ordered Hg₀.₇₅Zn₀.₂₅Te (space group I-42m) by r2SCAN+rVV10 => density 7.43 g/cm^3, formation energy ΔE_cp relative to the most competing phases 4 meV atom⁻¹, atomization energy per atom 1.99 eV/atom
SrNi10As6 (space group Pnma) by DFT-r2SCAN => density 7.58 g/cm^3, formation energy ΔE_cp relative to the most competing phases -6 meV atom⁻¹, atomization energy per atom 4.28 eV/atom, total density of states (TDOS) at E_F 0.51 per eV per atom
Ba2Ce2O5 (space group Pbam) by DFT-r2SCAN => density 5.98 g/cm^3, formation energy ΔE_cp relative to the most competing phases 52 meV atom⁻¹, atomization energy per atom 6.15 eV/atom
La₃U₂O₁₀ (space group Cm) by r2SCAN+U => density 8.22 g/cm^3, formation energy ΔE_cp relative to the most competing phases 19 meV atom⁻¹
U2Re3Si5 (space group P4/mnc) by DFT-r2SCAN => density 11.81 g/cm^3, formation energy ΔE_cp relative to the most competing phases -41 meV atom⁻¹, atomization energy per atom 6.19 eV/atom, total density of states (TDOS) at E_F 0.63 per eV per atom
Zr10N2H (space group P1), no spin by DFT-r2SCAN => density 6.40 g/cm^3, atomization energy per atom 5.98 eV/atom, total density of states (TDOS) at E_F 0.562 per eV per atom
KCuHf2Se5 (space group Cmcm) by DFT-r2SCAN => density 6.12 g/cm^3, atomization energy per atom 4.74 eV/atom
NaHgPO4 (space group Cmcm) by DFT-r2SCAN => density 5.95 g/cm^3, formation energy ΔE_cp relative to the most competing phases -29 meV atom⁻¹, atomization energy per atom 4.22 eV/atom
Cd4ZnTe5 (space group I-4m2) by r2SCAN+rVV10 => density 5.76 g/cm^3, formation energy ΔE_cp relative to the most competing phases 8 meV atom⁻¹, atomization energy per atom 2.46 eV/atom
LaRu4Sb12 (space group Im-3) by DFT-r2SCAN => density 8.18 g/cm^3, formation energy ΔE_cp relative to the most competing phases -28 meV atom⁻¹, atomization energy per atom 3.92 eV/atom, total density of states (TDOS) at E_F 0.49 per eV per atom
Ir2Cu (space group P-3m1) by DFT-r2SCAN => density 18.40 g/cm^3, formation energy ΔE_cp relative to the most competing phases 61 meV atom⁻¹, atomization energy per atom 5.97 eV/atom, total density of states (TDOS) at E_F 0.69 per eV per atom
Sc₅SiTe₅ (space group C2/m) by r2SCAN+rVV10 => density 5.14 g/cm^3, formation energy ΔE_cp relative to the most competing phases 33 meV atom⁻¹, atomization energy per atom 4.80 eV/atom, total density of states (TDOS) at E_F 0.27 per eV per atom
Rb₂Cu₂SnTe₄ (space group Fmm2) by r2SCAN+rVV10 => density 5.59 g/cm^3, formation energy ΔE_cp relative to the most competing phases 25 meV atom⁻¹, atomization energy per atom 3.17 eV/atom
TaAu₈ (space group I4/mmm) by DFT-r2SCAN => density 18.23 g/cm^3, formation energy ΔE_cp relative to the most competing phases 78 meV atom⁻¹, atomization energy per atom 3.88 eV/atom, total density of states (TDOS) at E_F 0.39 per eV per atom
HfPdCuIn (space group F-43m) by DFT-r2SCAN => density 11.43 g/cm^3, formation energy ΔE_cp relative to the most competing phases -3 meV atom⁻¹, atomization energy per atom 4.67 eV/atom, total density of states (TDOS) at E_F 0.36 per eV per atom
KNbTeO₆ (space group P-31c) by DFT-r2SCAN => density 4.13 g/cm^3, formation energy ΔE_cp relative to the most competing phases 60 meV atom⁻¹, atomization energy per atom 4.94 eV/atom
Ba₂GeTe₂S₂ (space group P2₁/m) by r2SCAN+rVV10 => density 4.97 g/cm^3, formation energy ΔE_cp relative to the most competing phases -23 meV atom⁻¹, atomization energy per atom 4.34 eV/atom
Ni₅O₈ (space group R-3m) by r2SCAN+U+rVV10 => density 5.32 g/cm^3, formation energy ΔE_cp relative to the most competing phases 73 meV atom⁻¹
Sc₂CoCuSn₂ (space group P3m1) by DFT (LDA) => density 7.20 g/cm^3, formation energy ΔE_cp relative to the most competing phases 43 meV atom⁻¹, total density of states (TDOS) at E_F 0.57 per eV per atom
famatinite-type Cu₃AsSe₄ by DFT-r2SCAN => density 5.64 g/cm^3, formation energy ΔE_cp relative to the most competing phases -17 meV atom⁻¹, atomization energy per atom 3.28 eV/atom, total density of states (TDOS) at E_F 0.23 per eV per atom; vs experimental value: density 5.61 g/cm³
Co7NiSi16 (space group Fm-3m) by DFT-r2SCAN => density 5.08 g/cm^3, formation energy ΔE_cp relative to the most competing phases -1 meV atom⁻¹, atomization energy per atom 5.10 eV/atom, total density of states (TDOS) at E_F 0.31 per eV per atom
ScMoO4 (space group C2/m) by DFT-r2SCAN => density 4.95 g/cm^3, formation energy ΔE_cp relative to the most competing phases 48 meV atom⁻¹, atomization energy per atom 6.30 eV/atom
V12FeGe3 (space group Pmmm) by DFT-r2SCAN => density 7.03 g/cm^3, formation energy ΔE_cp relative to the most competing phases 7 meV atom⁻¹, atomization energy per atom 4.83 eV/atom, total density of states (TDOS) at E_F 0.99 per eV per atom
W₁₅Mo₁₆Mn (space group F-43m) by DFT-r2SCAN => density 14.37 g/cm^3, formation energy ΔE_cp relative to the most competing phases 22 meV atom⁻¹, atomization energy per atom 6.64 eV/atom, total density of states (TDOS) at E_F 0.43 per eV per atom
DyPt2In (space group P63/mmc) by DFT-r2SCAN => density 13.81 g/cm^3, formation energy ΔE_cp relative to the most competing phases -25 meV atom⁻¹, total density of states (TDOS) at E_F 0.53 per eV per atom
titanium monosulphide (TiS) (space group P-6m2) by r2SCAN+rVV10 => density 4.51 g/cm^3, formation energy ΔE_cp relative to the most competing phases -149 meV atom⁻¹, atomization energy per atom 5.69 eV/atom, total density of states (TDOS) at E_F 0.14 per eV per atom; vs experimental value: TiS (hexagonal, P63/mmc): density 4.46 g/cm³ (theoretical density)
Y₇FeAl₂₄O₄₈ (space group C2) by DFT-r2SCAN => density 4.10 g/cm^3, formation energy ΔE_cp relative to the most competing phases 59 meV atom⁻¹, atomization energy per atom 6.56 eV/atom
FeCo₆ (space group I4/mmm) by DFT-r2SCAN => density 8.75 g/cm^3, formation energy ΔE_cp relative to the most competing phases 7 meV atom⁻¹, atomization energy per atom 4.78 eV/atom, total density of states (TDOS) at E_F 0.80 per eV per atom
Sc₃InS₆ (space group I4₁/amd) by DFT-r2SCAN => density 3.19 g/cm^3, formation energy ΔE_cp relative to the most competing phases 13 meV atom⁻¹, atomization energy per atom 5.05 eV/atom
Ir₂Pd (space group Immm) by DFT-r2SCAN => density 18.93 g/cm^3, formation energy ΔE_cp relative to the most competing phases 120 meV atom⁻¹, atomization energy per atom 6.00 eV/atom, total density of states (TDOS) at E_F 1.13 per eV per atom
Zr₄MnBi₂ (space group I4/mcm) by DFT-r2SCAN => density 8.32 g/cm^3, formation energy ΔE_cp relative to the most competing phases -31 meV atom⁻¹, atomization energy per atom 4.77 eV/atom, total density of states (TDOS) at E_F 0.41 per eV per atom
Nb₃Ru₄Zn (space group P4/mmm) by DFT-r2SCAN => density 10.27 g/cm^3, formation energy ΔE_cp relative to the most competing phases 13 meV atom⁻¹, atomization energy per atom 6.09 eV/atom, total density of states (TDOS) at E_F 0.40 per eV per atom